Simulation summary

## CaZnGa$_4$O$_8$ (space group F-43m)
DFT-PBEsol results
electron effective mass m*: 0.24 m_0

## La$_2$Pb$_2$SO$_3$Cl$_2$ (space group Pm)
SevenNet-0+D3(BJ) (machine-learned potential) results
Hill shear modulus: 16.45 GPa
Hill Young's modulus E$_H$: 43.52 GPa
highest Γ-point phonon frequency of the simulation cell: 418.0 cm-1
Poisson's ratio (Voigt–Reuss–Hill average): 0.323
polycrystalline longitudinal sound velocity: 3.207 km/s
shear sound speed (polycrystalline): 1.641 km/s